Computed values

Compound & Space group & Theory & Result \\
\hline
V3MnGa & C2/m & r²SCAN & maximum spin moment within an atomic sphere 2.73 μ_B \\
Cr3RuN & Pm-3m & r²SCAN & maximum spin moment within an atomic sphere 2.06 μ_B \\
Ca$_2$CuRh$_3$O$_8$ & #8 & r²SCAN+U & maximum spin moment within an atomic sphere 0.47 μ_B \\
Ca2Mn2C2N & C2/m & r²SCAN & maximum spin moment within an atomic sphere 1.77 μ_B \\
TiVO3 & R-3 & r²SCAN+U & maximum spin moment within an atomic sphere 2.05 μ_B \\
YMnInSe$_3$ & #63 & r²SCAN+rVV10 & maximum spin moment within an atomic sphere 4.10 μ_B \\
SrCu$_4$F$_{12}$ & #204 & r²SCAN & maximum spin moment within an atomic sphere 0.94 μ_B; mean spin splitting ⟨ΔE$_s$⟩ of the filled bands (topmost 1 eV) 0.009 eV; avg. spin splitting (CBM to CBM + 1 eV) 0.017 eV; maximal spin polarization P of the charge current 11 %; E(best non-AM order) − E(best AM order) 5.5 meV per magnetic atom \\
Cs$_2$PaNp$_2$S$_6$ & #12 & r²SCAN+rVV10 & maximum spin moment within an atomic sphere 3.61 μ_B \\